vacuum-separated Hf0.5Zr0.5O2 (010) slab containing 6 cation planes and constructed from the nonpolar orthorhombic structure (space group Pbcn), indices defined for lattice constants 4.9, 5.7, 5.2 Å, hafnium and zirconium occupying alternate planes, double-sided adsorption with 1 H2O per side in a 26 Å² cell | HSE06 on r2SCAN+rVV10 geometries (remark: the same calculation in r2SCAN+rVV10 missed its lab check; the bare film is only metastable; it may have no barrier to the lower form; only metastable) | total-energy change on adsorption per H2O added to the pristine slab (negative if stabilizing): -1.164 eV
substrate-free ZrO2 film 6 cation layers thick, cut parallel to the (100) plane of the antipolar Pbca crystal, Miller indices refer to a 10.1 × 5.3 × 5.1 Å cell, 1 O per 27 Å² cell on each surface replaced by 2 F each | LDA on r2SCAN+rVV10 geometries (remark: not checked against measurements; the bare film is only metastable) | E(products) − E(reactants) per O replaced by 2 F when the clean slab reacts with HF and liberates H2O: -2.552 eV